| Crystal | Space group | Method | E_f [eV/atom] |
|---|---|---|---|
| Bi3In5 | No. 140 | r²SCAN | 0.04 |
| InMg2AgSe4 | No. 31 | r2SCAN+rVV10 | -0.97 |
| BaSbO2Br | No. 63 | r2SCAN+rVV10 | -2.26 |
| PbPd2Ca2 | No. 43 | r²SCAN | -0.70 |